Computed values

Q: What does HSE06 give for S migrating along Si²⁺–O–Si³⁺ at the Si(110)/SiO$_2$ interface (model C, across site 11, Si–O–Si angle of 135°)?
A: The migration energy is 0.85 eV.

Q: What does HSE06 give for arsenic migration at a rough Si(001)/SiO$_2$ interface via the Si²⁺–NH–Si⁴⁺ path, with NH substituted for O (across 6, ∠Si–O–Si = 132°)?
A: The migration energy is 1.72 eV.

Task: estimate the r2SCAN (CP2K, relaxed, arrangements: 3, test path: True) result for As migration along Se-Si¹⁺-O with Se on the Si⁰ site at the Si(110)/SiO$_2$ interface under -1.2% strain (model A, entry 27, Si-Si bond length 2.33 Å, Si-O-Si angle 143°).
Answer: migration energy 1.98 eV

Q: What does PET-MAD (a learned potential) give for B migration along Si²⁺-O-Si⁴⁺ at the Si(001)/SiO$_2$ interface in charge state +1 (model B, across site 22, Si-O-Si angle 151°)?
A: The migration energy is 1.22 eV.